First-principles data

At the AM05 level, Ca4La2AlInO2 (space group I4/mmm) (remark: doubtful: the cell and its end members may not have kept one structure) shows an energy of mixing from Ca2LaAlO and Ca2LaInO in the P4/mmm structure of 0.855 meV/atom.